Calculated properties

* orthorhombic Li3Cu3Ta2S8 in I222, #23: r2SCAN meta-GGA average Bader volume of Li 3.9 Å^3, average Bader volume of Cu 14.0 Å^3, average Bader volume of Ta 14.3 Å^3, average Bader volume of S 33.7 Å^3
* SrCaSb in I4/mmm: r2SCAN+rVV10 bulk modulus 36 GPa
* SmAuSn in P63mc: r2SCAN meta-GGA interband contribution to ε2 at 0.5 eV 1.5, interband contribution to ε2 at 0.75 eV 9.6, interband contribution to ε2 at 1 eV 20, interband contribution to ε2 at 1.25 eV 15, interband contribution to ε2 at 1.5 eV 16, interband contribution to ε2 at 2 eV 33
* tetragonal Sc4NiBi2 in I4/mcm, #140: r2SCAN meta-GGA V/N 23.6 Å3/atom